Computed values

In4AlSb4As [Imm2] / r2SCAN meta-GGA / lowest optical phonon at the zone centre (negative if imaginary) 35.99 cm⁻¹
ScRhPdCd [F-43m] / HSE06 hybrid DFT / lowest optical phonon at the zone centre (negative if imaginary) 134.4 cm⁻¹
Cd2Hg4SeS5 [Cm] / DFT (PBEsol) / formation energy -0.34 eV per atom
Ba3CaSi8 (barium calcium silicide) [R32, no. 155] / rMGGAC / calculated band gap 0.27 eV
Nb3Ti3C4Si2 [P3m1, no. 156] / r2SCAN meta-GGA / phonon-limited resistivity at 300 K 25.9 μΩ cm
intermetallic Bi8Pd3Rh [C2/m, no. 12] / r2SCAN meta-GGA / density 11.55 g/cm³ / mean distance to the nearest neighbour 2.926 Å / lattice constant a 9.575 Å / lattice constant b 9.600 Å / lattice constant c 6.972 Å / β of the conventional cell 110.1 °
Mg6HfO8 (magnesium hafnium oxide) [Fm-3m, no. 225] / HLE16 / electron effective mass 0.44 electron masses
Ba2Ga3Si (barium gallium silicide) [P-6m2, no. 187] / HISS+SOC / density of states within about 0.2 eV of the Fermi level 0.415 states/eV per atom